- Si(100)-(2×1), with one F on each dimer atom, etch step (*Si)2(*SiF)SiF + Cl2(g) → (*Si)2SiClF + *SiClF (Cl2 breaking the Si-Si dimer bond), 1.18 nm² cell: transition-state theory on HSE06-D3(BJ)//r2SCAN+rVV10 (remark: r2SCAN+rVV10 missed its lab check on barriers; a lower path may exist; for an etchant aimed at that atom, though a free one may go elsewhere) log₁₀[r(1 Torr, 25 °C)/s⁻¹] for reaction from the gas phase (r per free site) -3.8, log₁₀[r(1 Torr, 250 °C)/s⁻¹] for reaction from the gas phase (r per free site) -1.1, log₁₀[r(1 Torr, 600 °C)/s⁻¹] for reaction from the gas phase (r per free site) 0.5, decadic logarithm of the barrier-crossing rate constant in s⁻¹ from the adsorbed state at 25 °C 2.7, decadic logarithm of the barrier-crossing rate constant in s⁻¹ from the adsorbed state at 250 °C 6.6
- the gas-phase dissociative ionization e⁻ + SbMe2(NiPr2) → SbMe(NiPr2) + CH3⁺ + 2 e⁻: r2SCAN-D4//ωB97X-D3(BJ) (remark: not checked against measurements) thermochemical onset at 0 K 12.35 eV